Computed values

compound	case	functional	remark	result
clean (100) surface of TiN	surface Ti atom (bonded to 5 N, and to Al of the adsorbate; 0.1 Å below the adsorbate-free surface's top heavy atom) beside the adsorbed product of the step AlMe3 → AlMe2* + Me*, areal coverage of 0.86 per square nanometer	RPBE ΔSCF on r2SCAN+rVV10 geometries	its lab check passed, but had no case like this; the program warned about the relaxation's electronic state; its calibration, in a metal, may not carry over; the product may have lower forms	Ti 2p3/2 BE (vs. E_F, one-point calibration to experiment) 454.64 eV
bare anatase TiO2(101)	surface Ti atom (bonded to 5 O and H; 0.8 Å below the adsorbate-free surface's top heavy atom) beside intact adsorbed SiH3(NiPr2), coverage 0.86 per nm²	HSE06 ΔSCF on r2SCAN+rVV10 geometries	its lab check passed, but had no case like this; its calibration, in a metal, may not carry over; less sure, as electrons probably drifted into a level that the hole pulls down; less sure for a transition metal in a compound	BE(Ti 2p3/2) relative to E_vac of the surface prior to adsorption (single-line experimental calibration) 463.47 eV